Calculated properties

Compound  System  Method  Remark  Harm. freq. [cm-1]
bare iridium (111) substrate  band of the skeletal bend at C bonded to three C (mixed with the skeletal bend at CH bonded to two C and Ir; skeletal bend at CH bonded to two C and Pt; one mode per cell) at the reacting site after the step Pt(MeCp)Me3 → Pt(MeCp)Me2* + Me*, 1.0 nm² supercell  rev-vdW-DF2  such values missed their lab check in r2SCAN+rVV10; other bonds also changed, which the equation doesn't show; the product may have lower forms  358